DFT results

When orthorhombic Y6B (#51) is calculated with r2SCAN (remark: the magnetic order is undecided), the maximum local moment m_max is 0.46 μ_B, the μ_0M_s is 0.21 T, the absolute spin polarisation at the Fermi level is 4 % and the ferromagnetic stabilization energy relative to the lowest competing magnetic order is 0.0 meV per magnetic atom. We ran r2SCAN on rock-salt titanium(IV) carbide (#225) and found that its K0 is 264 GPa. Measurements on it find a bulk modulus of 241 GPa (single crystal, 298 K). We ran r²SCAN+DMFT at 600 K with J = 0.5 eV and a fixed double counting on Cr2GaN (P63/mmc) (j: 0.5, double counting: fixed, bands: r2scan, kelvin: 600) and found that its magnetic-ion character at the poorer band edge in DMFT, set to 0 if gapless or if a wide band determines the gap is 0.00 %. When cubic HfMoMn4 (#216) is calculated with r2SCAN, the density ρ is 9.20 g cm⁻³, the signed distance to the hull of all other phases (positive above) is 82 meV atom⁻¹, the E_coh per atom is 4.16 eV atom⁻¹ and the DOS at the Fermi level is 0.64 per eV per atom. When tetragonal VMoI6 (#84) is calculated with r²SCAN+U+rVV10, the net magnetization is 0.00 μ_B/atom. We ran r2SCAN on MoN (P63/mmc) and found that its density ρ is 9.14 g cm⁻³, its E_coh per atom is 5.50 eV atom⁻¹ and its DOS at the Fermi level is 0.448 per eV per atom. Experimentally, MoN (hexagonal) has a density of 9.2 g/cm³ (298 K). We ran r2SCAN on LuSbO4 (C2/m) (no spin) and found that its formation energy from the elements is -2.55 eV atom⁻¹. We ran PBEsol on cubic ScTi4Cu8Zn3 (#221) and found that its net magnetization is 0.00 μ_B/atom. We ran r2SCAN on orthorhombic Mg2Ni2H (#64) and found that its density ρ is 4.81 g cm⁻³, its signed distance to the hull of all other phases (positive above) is 67 meV atom⁻¹, its E_coh per atom is 3.15 eV atom⁻¹ and its DOS at the Fermi level is 0.42 per eV per atom. We ran r²SCAN+rVV10 on trigonal PtGaTaTe5 (#157) and found that its volume is 27.5 Å3/atom. When rhombohedral ZrTi3CrMn3Fe4(11-26) (#160) is calculated with r2SCAN, the E_surf is 2.26 J/m². When orthorhombic Ba2Ti5O9 (#25) is calculated with r²SCAN+U, the net magnetization is 0.00 μ_B/atom.